Computed values

Crystal  Symmetry  Functional  Unscreened intraband plasma energy [eV]  Minimum unscreened plasma energy over polarizations [eV]  Energy of the lowest plasmon mode [eV]  Solar absorptivity of the opaque material [%]  Luminous transmittance T_lum for a 10 nm thin film [%]  Spectral width of the hyperbolic regime [eV]
NbCoB4  P6/mmm  r²SCAN  3.52  2.97  23.86  43  22  0.00
La6RuRhIr2  R3  r²SCAN  2.67  2.51  9.96  48  24  0.00